First-principles data

monoclinic HfO2 (P21/c), La on Hf's site next to Nb on Hf's site, charge +1, spin 1/2, about C1 symmetry, nucleus: Hf with 7 O at 2.02 to 2.22 Å, 2.22 Å from the atom with the most spin by r2SCAN on HSE06 geometries -> local spin population from Voronoi analysis -0.004 electrons
free-standing (211) slab of antipolar orthorhombic (Pbca) ZrO2 with 5 cation layers, indices for (a, b, c) = (10.1, 5.3, 5.1) Å, 3 HF(ads) per 91 Å² on each side by one-shot HSE06 on r2SCAN+rVV10 orbitals and geometries (remark: not checked against measurements; sensitive to the arrangement of H; the k-mesh can miss a band edge) -> electron affinity measured from the bulk E_C to the mean of the two surface vacuum levels 2.37 eV
a single Nb adatom at an A step (with a square microfacet) of Ir(111) by transition-state theory on RPBE with r2SCAN+rVV10's prefactor (remark: the same calculation in r2SCAN+rVV10 missed its lab check on barriers) -> rate constant k(25 °C) per path for hops along the step's lower edge 0.0014 s⁻¹, rate constant k(100 °C) per path for hops along the step's lower edge 1.8 s⁻¹, rate constant k(250 °C) per path for hops along the step's lower edge 6500 s⁻¹, rate constant k(400 °C) per path for hops along the step's lower edge 600000 s⁻¹
cubic ZrN (Fm-3m), vacancy-mediated iron diffusion, substitutional on the Zr site, paired with V_Zr by r2SCAN (remark: this method missed its lab check) -> extrinsic diffusion activation energy (fixed vacancy concentration) 2.98 eV